DFT results

## aluminum tantalate (Pbcn), (010) face, 11.4 Å thick layer
PBE results
mean nearest-neighbour distance: 1.846 Å
film thickness t from the outermost nuclear positions: 10.15 Å
minimum nearest-neighbour distance: 1.780 Å

## Al2CuCo (Cmmm), (010) face, 5.6 Å thick layer
LDA results
surface energy: 2.23 J/m^2

## KLaSiS4 (P21/m), Cl substituting for S (site 3 of 3), 6.25% Cl
LDA results
calculated largest E_g near the Fermi energy: 2.492 eV
calculated HOMO-LUMO energy gap ΔE_HL: 0.000 eV

## NbTiSi4 (Amm2), (010) face, 7.1 Å thick layer
PBE results
mean nearest-neighbour distance: 2.476 Å
film thickness t from the outermost nuclear positions: 5.857 Å
minimum nearest-neighbour distance: 2.362 Å

## ZrSi2 (Cmcm), neutral Zr vacancy, 54-atom cell
r2SCAN results
DOS within ~0.4 eV of E_F: 0.202 states/eV per atom

## 3C-silver, (001) face, 6.2 Å thick layer
PBEsol results
DOS within ~0.2 eV of E_F: 0.359 states/eV per atom

## CrMoSi2 (P21), (001) face, 9.4 Å thick layer
LDA results
remark: doubtful: it includes the strain energy of another functional's geometry
surface energy: 2.66 J/m^2

## NiPdGeSi (Pm)
PBE results
DOS within ~0.4 eV of E_F: 0.292 states/eV per atom